| crystal | symmetry | method | remark | semi-local surface gap normalised to the bulk value, E$_g$,surf/E$_g$,bulk [%] |
|---|---|---|---|---|
| Er$_2$Ti$_2$O$_7$ | No. 227 | derived from a search for surface states (r2SCAN) | 4f levels left out | 92 |
| Ag$_3$PS$_4$ | No. 31 | derived from a search for surface states (r2SCAN) | may differ on a face or cut of like energy | 100 |
| Zn$_2$GaPN$_4$ | No. 82 | derived from a search for surface states (r2SCAN) | - | 55 |
| Y$_6$WO$_{12}$ | No. 148 | derived from a search for surface states (r2SCAN) | - | 93 |
| ordered Ba$_{0.2}$Sr$_{0.8}$O | No. 12 | derived from a search for surface states (r2SCAN) | may differ on a face or cut of like energy | 85 |
| RhBO$_3$ | No. 167 | derived from a search for surface states (r2SCAN) | - | 55 |
| TlAgS | No. 62 | derived from a search for surface states (r2SCAN+rVV10) | - | 95 |
| Ruddlesden-Popper Sr$_2$TiO$_4$ | - | derived from a search for surface states (r2SCAN) | - | 96 |
| CNAS (Ca$_3$Al$_3$NbSi$_2$O$_{14}$) | - | derived from a search for surface states (r2SCAN) | - | 75 |
| Zn$_2$Ge$_2$AsP$_3$ | No. 5 | derived from a search for surface states (r2SCAN) | may differ on a face or cut of like energy | 48 |
| ordered CdSe$_{0.2}$S$_{0.8}$ | No. 36 | derived from a search for surface states (r2SCAN) | - | 100 |
| wurtzite InP | - | derived from a search for surface states (r2SCAN) | may differ on a face or cut of like energy | 100 |
| chalcopyrite AgGaTe$_2$ | - | derived from a search for surface states (r2SCAN+rVV10) | may differ on a face or cut of like energy | 100 |
| ordered Cd$_{0.2}$Zn$_{0.8}$Se | No. 119 | derived from a search for surface states (r2SCAN+rVV10) | may differ on a face or cut of like energy | 100 |
| Ba$_2$MgAsP | No. 12 | derived from a search for surface states (r2SCAN) | - | 98 |
| Ba4MgSi2N6 | Fddd | derived from a search for surface states (r2SCAN) | - | 56 |
| CuAl$_3$P$_2$Se$_2$ | No. 115 | derived from a search for surface states (r2SCAN+rVV10) | - | 99 |
| Mg3Hg2Te5 | I-4m2 | derived from a search for surface states (r2SCAN+rVV10) | - | 100 |
| YGaN$_2$ | No. 26 | derived from a search for surface states (r2SCAN) | - | 98 |
| Tl2MgSnSe4 | I-42m | derived from a search for surface states (r2SCAN+rVV10) | may differ on a face or cut of like energy; a narrow gap among heavy atoms, without spin-orbit coupling | 100 |
| Ag$_2$BeSiS$_4$ | No. 82 | derived from a search for surface states (r2SCAN+rVV10) | may differ on a face or cut of like energy; a learned potential puts a cut that couldn't be used 0.10 J/m² lower | 93 |
| OsSbTe | No. 14 | derived from a search for surface states (r2SCAN) | may differ on a face or cut of like energy | 25 |
| LiNbO3-type ZnSnO$_3$ | - | derived from a search for surface states (r2SCAN) | - | 71 |
| Ba2MgUO6 | Fm-3m | derived from a search for surface states (r2SCAN) | may differ on a face or cut of like energy | 65 |